DFT results

| crystal | symmetry | case | functional | result |
|---|---|---|---|---|
| ZrTi2N | Cmmm, no. 65 | - | r2SCAN | shear modulus of elasticity 96 GPa; elastic modulus (E) 238 GPa |
| Na2Sr6Ni | Fm-3m | (110) surface, no spin | r2SCAN | workfunction 2.54 eV |
| Ga2BiAs | P-4m2, no. 115 | - | r2SCAN+rVV10 | elongation of the Wulff shape 1; equilibrium crystal shape (ECS) flatness 1.03; fraction of the Wulff shape covered by the predominant {hkl} family 53 %; ⟨γ⟩_Wulff 0.59 J/m2; energy of formation for a particle 5 nanometres in size -0.026 eV atom⁻¹; Wulff crystal sphericity 0.94 |
| Cs2SrTa2O7 | I4/mmm, no. 139 | - | HSE06 | calculated smallest direct gap 4.18 eV |